Calculated properties

[r²SCAN] Zn3Ga7 (C2/m): smallest zinc–zinc separation d_min = 2.52 Å, smallest gallium–gallium separation d_min = 2.60 Å, shortest Zn–Ga bond length = 2.61 Å
[r²SCAN] Al1 V3 (P4/mmm): shortest V–Al bond length = 2.64 Å, smallest vanadium–vanadium separation d_min = 2.64 Å
[r2SCAN+rVV10] B1 F5 Pd1 (C2/c): shortest B–F bond length = 1.35 Å, shortest Pd–F bond length = 1.96 Å
[r2SCAN+rVV10] F1 Ge1 Se1 (C2/m): shortest Ge–F bond length = 1.75 Å, shortest Ge–Se bond length = 2.35 Å
[r2SCAN+rVV10] Rb1 Te4 Tm1 (P4/nbm): smallest tellurium–tellurium separation d_min = 2.80 Å, shortest Tm–Te bond length = 3.16 Å, shortest Rb–Te bond length = 3.73 Å
[r2SCAN+rVV10] La2 Mn1 Sb4 (P-4m2): shortest Mn–Sb bond length = 2.67 Å, smallest antimony–antimony separation d_min = 3.13 Å, shortest La–Sb bond length = 3.33 Å
[r²SCAN] As4 Fe5 (I4/m): shortest Fe–As bond length = 2.39 Å
[r2SCAN+rVV10] Ba3Sb2O (Cmcm): shortest Ba–O bond length = 2.56 Å, smallest antimony–antimony separation d_min = 2.86 Å
[r²SCAN] Ag1 Au1 Sn2 Sr1 (I-4m2): shortest Ag–Sn bond length = 2.77 Å, shortest Au–Sn bond length = 2.77 Å, shortest Sr–Sn bond length = 3.63 Å
[r²SCAN] Al3 Ca1 Si1 (I4mm): shortest Al–Si bond length = 2.49 Å, shortest Ca–Si bond length = 3.29 Å
[r²SCAN] Al1 Ir3 Zr2 (P6₃/mmc): shortest Ir–Al bond length = 2.52 Å, shortest Zr–Ir bond length = 2.87 Å
[r²SCAN] Bi1 La1 Rh1 (P-62m): shortest Rh–Bi bond length = 2.91 Å, shortest La–Rh bond length = 3.15 Å